Simulation summary

Crystal	Symmetry	Case	Method	Remark	Result	experiment
InGaSe2	P4/mmm	-	PBEsol	without LO-TO splitting	highest-frequency Γ mode without LO–TO splitting 161 1/cm	-
GeSiN2O	P21	-	PBE	-	minimum distance from O to its nearest neighbors 1.641 Å	-
SD-Li2PNO2	-	-	PBEsol	-	theoretical minimum direct energy gap 5.785 eV	-
TiCoNiSi3	R3m	+2% (0001) biaxial strain	PBE	-	mean atomic volume 14 Å3/atom	-
Ba2HfZrO6	P4/mmm	pressurized to 6 GPa	PBEsol	-	total (electronic + ionic) dielectric constant 46	-
CuNi2O4	Fd-3m	-	PBEsol	-	net spin moment 0.1 μB/atom	-
CoNi3	R-3m	under uniaxial strain of -1.5% in the [0001] direction	PBEsol	-	electronic density of states near the Fermi level (within about 0.2 eV) 1.220 states/eV per atom; average Fermi velocity 2.959 10⁵ m/s; spin polarization near E_F -73.89 %; largest atomic spin magnetic moment 1.728 μ_B; strain energy per atom 3.325 meV per atom; uniaxial stress (tension positive) -6.202 GPa	unstrained CoNi3 (Fm-3m): ordered moment 1.9 μB (for Co, neutron diffraction)
ScCu2AlO4	P-3m1	-	PBEsol	-	E_form -2.2 eV atom⁻¹	-
Sc2InN3	P-3m1	+2% uniaxial strain along [0001], other dimensions held	LDA	-	harmonic average of the effective mass of holes over crystal directions 0.399 m0; strain energy per atom 5.185 meV per atom; uniaxial stress (tension positive) 7.922 GPa	-
Nb2CSi	R-3m	-	r²SCAN	-	mean atomic volume 14 Å3/atom	-
Co3NiSi8	Pm-3m	-3% biaxial strain in the (110) plane	PW91	doubtful	electronic density of states near the Fermi level (within about 0.4 eV) 0.281 states/eV per atom	-
BaAl4	I4/mmm	under uniaxial strain of +0.75% in the [001] direction	PET-OMat-S (machine-learned potential)	-	mean atomic volume 24 Å3/atom	-